Simulation summary

triclinic Rb2TaO3(OH) (P1) was studied in r2SCAN, where its computed smallest direct band-gap energy Eg,dir equals 3.91 eV. Within r2SCAN+rVV10, LaCuP (P-6m2) is found to have a formation enthalpy of -1.12 eV per atom. Sr3PbSe3S (Pm-3m) was studied in HSE06, where its magnetization M equals 0.00 μ_B/atom. orthorhombic bromine(III) fluoride (BrF3) (Cmc21) was studied in r2SCAN+rVV10, where its density ρ equals 3.81 g/cm3, its ΔE vs. competing phases equals -32 meV/atom and its cohesive energy equals 1.99 eV per atom. Within linear response in PBEsol, B2 LiTl is found to have an electron-phonon coupling constant λ of 0.72. orthorhombic dilithium nickel tetrafluoride (Li2NiF4) (Imma) was studied in r2SCAN+U, where its volume equals 10.1 Å3/atom. Within r2SCAN, rhombohedral lithium hydrogen difluoride (LiHF2) (R-3m) is found to have a r2SCAN electronic dielectric constant of 1.89. Zn2NBr (Pna21) was studied in r2SCAN+rVV10, where its magnetization M equals 0.00 μ_B/atom. Within DD-r2SCANH with spin-orbit coupling, tetragonal Rb3PdH3 (P4/mmm) is found to have a computed Eg of 2.56 eV. orthorhombic TaO2I (Cmcm) was studied in derived from perturbation theory for the dielectric response (r2SCAN), where its maximum principal-axis Born charge Z* for Ta equals 9.79 e and its maximum refractive index n over all polarization directions equals 2.56. rhombohedral Y3H2Te3 (R-3m) was studied in r2SCAN+rVV10, where its volume equals 21.9 Å3/atom. Within r2SCAN+D4, rhombohedral zirconium chloronitride (ZrNCl) (R-3m) is found to have a computed Kane energy EP of the lowest direct interband transition of 0.03 eV and a computed energy of the absorption threshold above the fundamental gap of 1.03 eV. Within r2SCAN+rVV10 with independent particles and HSE06's gap, monoclinic LiSbS2 (C2/c) is found to have an IPA optical dielectric constant of 10.82, a difference in optical absorption threshold between polarizations of 0.95 eV, a maximum theoretical power conversion efficiency (PCE) of a solar absorber layer 500 nm thick of 15.5 % and an optical absorption coefficient α at 589 nm of 15.10 per μm. thortveitite-type magnesium diarsenate (C2/m) was studied in r2SCAN, where its electron effective mass m* equals 0.43 m_e. tetragonal Sr2Bi2IBr (P4mm) was studied in rev-vdW-DF2, where its density ρ equals 6.57 g/cm3, its ΔE vs. competing phases equals 10 meV/atom and its DOS at EF equals 0.19 per eV per atom. PbFCl-type calcium hydride bromide was studied in HSE06, where its computed Eg equals 5.22 eV. Within r2SCAN, cubic NaMgPtH6 (F-43m) is found to have a formation enthalpy of -0.24 eV per atom. Within r2SCAN, monoclinic stannous tungstate (SnWO4) (C2/c) is found to have an electron effective mass m* of 1.27 m_e. CaTe3 (P4/mmm) was studied in PBEsol, harmonic, where its PBEsol frequency of the lowest zone-center optical mode (imaginary given as negative) equals 39 cm⁻¹, its ω_max(Γ) (PBEsol, no NAC) equals 169 cm⁻¹, its lowest phonon frequency at cell-doubling q-points (PBEsol, negative if imaginary) equals 17 cm⁻¹ and its upper edge of the PBEsol phonon spectrum equals 187 cm⁻¹. Within PBEsol, cubic KBaSb2O6 (Fm-3m) is found to have a minimum eigenvalue of the electron-phonon resistivity tensor ρe-ph at 300 K of 45.47 μΩ-cm, a resistivity anisotropy ρ_max/ρ_min of 1.00, a phonon-limited electrical resistivity at 77 K from the Ziman formula of 1.52 μΩ-cm, a phonon-limited TCR at 300 K of 0.49 % per K, a τ_Drude(300 K) of 6.8 fs and a PBEsol plasma energy of 3.99 eV. Within HSE06, rhombohedral Li4MgSeS2 (R3m) is found to have a formation enthalpy of -1.44 eV per atom. Within r2SCAN, NaSr4Nb3O12 (R-3) is found to have a magnetization M of 0.00 μ_B/atom. Within r2SCAN+D4, monoclinic Li4(OH)2Se (C2/m) is found to have a minimum splitting between the top two valence bands near the VBM of 0.62 eV, a smallest principal effective mass of holes of 0.35 m_e, an energy separation between the highest and second-highest valence bands at the VBM k-point of 0.86 eV, an in-plane hole effective mass anisotropy (max/min) of 76.8 and a hole effective mass along the lightest in-plane direction of 0.35 m_e. Within r2SCAN, cubic NaCaIrH6 (F-43m) is found to have a density ρ of 4.70 g/cm3, a ΔE vs. competing phases of -59 meV/atom and a cohesive energy of 3.35 eV per atom.